Simulation summary

Within r²SCAN, MoFe2Pt3 (space group P4/mmm) is found to have a magnetic moment of 1.2 μB per atom.
Sr4Bi2O (space group I4mm) was studied in MACE-MPA-0 (machine-learned potential) (remark: doubtful), where its volume equals 32 Å³ per atom.
Within HSE06, SrSn3Ti4O12 (space group Amm2) (-1.5% uniaxial strain along [010], other dimensions held) is found to have a calculated smallest direct gap of 2.337 eV.
Within SevenNet-0 (machine-learned potential), Ca4Hf3RuO12 (space group P4/mmm) is found to have a volume of 13 Å³ per atom.
Within PBEsol+DMFT, Mn2IrAl2B2 (space group Cmmm) (using the Mn2CoAl2B2 cell parameters) is found to have a largest lasting moment of a d shell in the paramagnet of 0.518 μB, a largest instantaneous moment of a d shell of 1.871 μB and a mass enhancement of the quasiparticles of 1.623.
Within optB88-vdW, Ge2H4O2SSe (space group Pc) (at 1 GPa) is found to have a hole mass (harmonic mean over directions) of 1.079 m_e.
SnBi2ZrO6 (space group R3) was studied in GGA-PBEsol, where its hole mass (harmonic mean over directions) equals 0.707 m_e.
Within PBEsol+SOC, Pb2MnGa2O6 (space group R-3m) (under 5 GPa) is found to have a largest spin moment on one atom of 3.904 μB and a largest orbital moment on one atom, in size of 0.015 μB.